Calculated properties

Crystal, Symmetry, Case, Theory, Remark, Result, expt.
YCuS2, "C2/m, monoclinic", -, HSE12s, -, "computed direct gap E_g,dir 2.693 eV; harmonic mean of the directional hole effective masses 0.631 m₀", -
Ru11Si5, "Pm-3m, cubic", -, MS-PBEl, -, N(E) within ~0.4 eV of E_F 0.737 states/eV per atom; degree of spin polarisation around E_F -23.49 %; maximum site-projected spin moment 0.685 μB, -
SrO2, Pnma, -0.8% biaxial strain in the (001) plane, TPSSh, -, "computed direct gap E_g,dir 4.417 eV; median optical transition energy 11.26 eV", -
Sc6CN2, C2/m, -, DFT (PBEsol), -, Debye temperature from elastic constants 539.4 K, -
Pt7Ni, "Fm-3m, cubic", opposite spins on successive (001) layers, BEEF-vdW, doubtful: it includes the strain energy of another functional's geometry, ΔE relative to the ferromagnetic (FM) start 28.04 meV per Ni atom, -
BaY2FeO6, R-3, -, MACE-MPA-0 (machine-learned potential), -, V/N 15.7 A^3/atom, -
Sr2CdZnO2Te2, P3m1, -, HSEsol, -, Debye temperature from elastic constants 245.2 K, -
CaBi2HfO6, "P-6m2, hexagonal", -, r2SCAN meta-GGA, -, CBM effective mass 0.68 m₀, -
Hf2SnS5Te, "P3m1, trigonal", +3% isotropic strain within the (0001) plane, r2SCAN meta-GGA, "doubtful: the average over energy may be far from the value at the Fermi level itself, and can even change the other way", N(E) within ~0.2 eV of E_F 0.068 states/eV per atom, -
8H-silicon carbide, -, -0.8% isotropic strain within the (11-20) plane, WC, -, harmonic mean of the directional hole effective masses 0.602 m₀, unstrained SiC (phase not stated): hole mass 1 m_e (mean value)
Ca2BiI, "R-3m, rhombohedral", ordered P2/m structure with 50% unlike-atom pairs, HSE06 hybrid DFT, -, computed electronic band gap 1.68 eV, -
Au4AgIn, "Cmmm, orthorhombic", -, DFT (PBEsol), -, computed electronic band gap 0.00 eV, -
Zn4GeSTe4, "I4mm, tetragonal", -, DFT (PBEsol), -, density 6.339 g/cm3; average nearest-neighbor distance 2.607 Å; cell parameter a 3.881 Å; cell parameter along the c axis 30.49 Å; Zn-site bond length averaged over the 6 nearest neighbours 2.881 Å, -
In3AlO6, "Cmc21, orthorhombic", -, HSE06 hybrid DFT, -, density 6.502 g/cm3; average nearest-neighbor distance 1.955 Å; cell parameter a 8.554 Å; unit-cell parameter b 10.37 Å; cell parameter along the c axis 5.384 Å, -
C18H4F4N4O4, "P-1, triclinic", -, r2SCAN+D3(BJ), -, V/N 11.0 A^3/atom, -
Al7P2As3N2, R3m, -, PET-OMat-S (machine-learned potential), without LO-TO splitting, ω_max(Γ) 697 cm^-1, -